Computed values

[rSCAN] vanadium(IV) selenide, two-dimensional structure, biaxial in-plane strain ε = +2%: computed E_g = 0.42 eV
[AM05] Sn2Ge3Si7 (space group No. 156): computed E_g = 0.00 eV
[HSE06@PBE] diantimony trisulfide, two-dimensional structure: computed E_g = 1.15 eV
[GLLB-SC] Mo4SSe5Te2 (space group P3m1), P3m1 order with 4% unlike pairs: computed E_g = 0.50 eV
[GGA-PBE] AlN (space group Fm-3m), -4.5% biaxial strain in the (110) plane, other dimensions held: computed E_g = 3.95 eV [experiment: unstrained AlN (adamantine, P63mc): band gap = 6.2 eV (300 K)]
[HSE06@PBE] Sn2PtS2Se4, two-dimensional structure: computed E_g = 1.73 eV
[DFT-LDA] Sn2Cu5Te7 (space group No. 5), ε_[001] = -3%, uniaxial: computed E_g = 0.00 eV
[GW (G0W0@PBE)] SiGe (space group P-6m2), -1.6% biaxial strain in the (0001) plane: computed E_g = 0.76 eV [experiment: Si0.5Ge0.5 (alloy, amorphous): optical gap = 1.43 eV (film, hydrogenated a-Si,Ge:H, about 50 at.% Ge, magnetron sputtered, Tauc plot)]
[HSE] Hf3ZrS6Se2 (space group No. 6): computed E_g = 1.31 eV
[DFT-LDA] Y4Sb2Se3 (space group No. 215) (remark: doubtful: the gap is so narrow that the bands may be crossed or inverted): computed E_g = 0.03 eV
[GW (G0W0@PBE)] zinc telluride, (110) biaxial strain, ε = -1%: computed E_g = 1.98 eV [experiment: unstrained ZnTe (cubic, F-43m): band gap = 2.25 eV (300 K)]
[GGA-PBEsol] HgV2S4 (space group No. 227): computed E_g = 0.00 eV